Simulation summary

| Crystal | Case | Method | Lowest formation energy of an AB + BA antisite defect pair [eV] |
|---|---|---|---|
| Heusler AlCo2Ta | elements: metals | r²SCAN | 1.81 |